Simulation summary

| Formula | Symmetry | System | Method | Remark | Uniaxial stress, positive in tension [GPa] |
|---|---|---|---|---|---|
| C10H18Br2N4S2Sn | P-1 | +1.2% uniaxial deformation along [010] | r2SCAN+D3(BJ) | - | 0.197 |
| lutetium scandium antimonide Lu3ScSb4 | Pm-3m | +1.5% uniaxial deformation along [111] | DFT-PBEsol | - | 0.531 |
| HI2Lu | P63/mmc | +0.8% uniaxial deformation along [11-20] | HSE06+D3 | doubtful: the cell may not be fully relaxed | 0.506 |
| C7H6ClNO4S | P-1 | -1% uniaxial deformation along [001] | r2SCAN+D3(BJ) | - | -0.127 |
| Al8AsN2P4Sb | Fmm2 | uniaxial ε_[001] = +4.5%, ε⊥ = 0 | DFT (r2SCAN) | - | 5.482 |
| tin tungsten molybdenum sulfide Sn2WMoS8 | P3m1 | -1% uniaxial deformation along [1-100] | r2SCAN+D3(BJ) | - | -2.165 |
| strontium ruthenium iron oxide Sr2RuFeO6 | C2/m | uniaxial ε_[100] = +1%, ε⊥ = 0 | DFT-PBEsol | doubtful | 2.238 |
| PbSeSnTe | P4mm | uniaxial ε_[001] = +3%, ε⊥ = 0 | DFT-PBEsol | - | 1.716 |
| barium copper oxide BaCu3O4 | Cmmm | +0.75% uniaxial deformation along [001] | DFT (r2SCAN) | - | 0.479 |
| copper gallium aluminum sulfide Cu2GaAlS4 | I-4 | -1.5% uniaxial deformation along [110] | hybrid DFT (HSE06) | doubtful: the cell may not be fully relaxed | -1.933 |
| zirconium indium nitride Zr3InN | Pm-3m | -3% uniaxial deformation along [001] | AM05 | - | -2.747 |
| hafnium dioxide (HfO2) | Pbcn | uniaxial ε_[001] = +1.5%, ε⊥ = 0 | DFT (r2SCAN) | - | 4.911 |
| intermetallic TiNb3Co7Cu | R3m | -1.5% uniaxial deformation along [11-20] | DFT-PBEsol | - | -5.395 |
| Ac2HfN2S2 | I4/mmm | +1.5% uniaxial deformation along [001] | SevenNet-l3i5+D3(BJ) (machine-learned potential) | - | 3.281 |
| rubidium dibromoiodate (RbIBr2) | R-3m | uniaxial ε_[0001] = +2.4%, ε⊥ = 0 | CHGNet 0.3.0+D3(BJ) (machine-learned potential) | - | 0.276 |
| ScNiGa | P-62m | +3% uniaxial strain along [1-100], other dimensions held | DFT (r2SCAN) | - | 5.020 |